{"compound": "Hf2CSn", "space_group": "R-3m", "method": "DFT-r2SCAN", "resistivity from phonons at 300 K (in the basal plane) [μΩ cm]": 17.02, "resistivity from phonons at 300 K (along c) [μΩ cm]": 62.33, "electron-phonon coupling constant λ": 0.546, "electrons' mean free path at 300 K [nm]": 5.813}
{"compound": "ScInAl2N4", "space_group": "P-4m2", "method": "DFT-PBEsol", "theoretical band gap [eV]": 1.89}